| Compound | Space group | Functional | Remark | Formation energy per atom [eV atom⁻¹] |
|---|---|---|---|---|
| V₇Ge | #139 | r2SCAN+SOC | doubtful: it includes the strain energy of another functional's geometry | -0.15 |
| CoCuIn3 | P3m1 | HSE | doubtful: it includes the strain energy of another functional's geometry | 0.08 |
| Sn₃Ag₇ | #12 | HSE | - | 0.02 |
| Zn₂Ag₆Au | #12 | PET-OMat-S (machine-learned potential) | - | -0.07 |
| BiNi₂Hf₂Sb | #12 | rVV10 | - | -0.37 |
| Sc₆Se₂S₃ | #12 | HSE | doubtful: it includes the strain energy of another functional's geometry | -1.75 |
| TaTiB₃ | #63 | optB88-vdW | doubtful: it includes the strain energy of another functional's geometry | -0.97 |
| CrTi₂CN₂ | #71 | r²SCAN | - | -1.29 |
| SnAu₂Lu₂ | #136 | GGA-PBEsol | - | -0.85 |
| LaBa₄O₅ | #79 | WC | doubtful: it includes the strain energy of another functional's geometry | -2.81 |
| CaSnSeS | I-4m2 | GGA-PBEsol | - | -1.28 |
| W₂TaHf₅C₈ | #10 | MACE-MPA-0 (machine-learned potential) | - | -0.73 |
| Ti₂HfC | #65 | DFT-LDA | doubtful: it includes the strain energy of another functional's geometry | -0.45 |
| tetragonal CdAg₂I₄ | #121 | r2SCAN+SOC | doubtful: it includes the strain energy of another functional's geometry | -0.61 |
| Au₅Ni | #12 | PET-OMat-S (machine-learned potential) | - | 0.03 |
| BaAgBiSe3 | P21/m | r2SCAN+D3(BJ)+SOC | doubtful: it includes the strain energy of another functional's geometry | -0.98 |
| Ag₃KTe₂ | #12 | PBEsol+D3 | doubtful: it includes the strain energy of another functional's geometry | -0.29 |
| KAt | #225 | WC | doubtful: it includes the strain energy of another functional's geometry | -1.41 |
| AgAu₄Ni | #123 | mBEEF | doubtful: it includes the strain energy of another functional's geometry | 0.00 |
| Ba₂ZnAsBi | #11 | r²SCAN | - | -1.04 |
| In₆Co₄Ca | #121 | r²SCAN | - | -0.09 |
| Al₂NbTi₅C₄ | #164 | HSE | - | -0.91 |
| Ga3AlP2NAs | Pm | DFT-LDA | - | -0.34 |
| MgN₆ | #70 | PET-OMAD-S (machine-learned potential) | doubtful: it relaxed to a cell whose proportions differ from the given one's by over 8% | -0.03 |
| Cd₃ZnBe₄S₂Te₆ | #42 | HSE | - | -0.54 |
| W₃Ta₃C₂N₄ | #156 | GGA-PBEsol | - | -0.80 |
| In₃Cs | #119 | GGA-PBEsol | - | -0.17 |
| Ni₂Fe | #63 | MACE-MPA-0 (machine-learned potential) | - | -0.06 |
| AlZnCa₆ | #139 | r2SCAN+rVV10 | doubtful: it includes the strain energy of another functional's geometry | -0.11 |
| CdGeO₃ ilmenite | #148 | MACE-MPA-0 (machine-learned potential) | - | -1.59 |
| Ba₂SeTe | #166 | r2SCAN+SOC | doubtful: it includes the strain energy of another functional's geometry | -2.24 |
| Fe₉Se₂S₆ | #139 | SOGGA | doubtful: it includes the strain energy of another functional's geometry | -0.42 |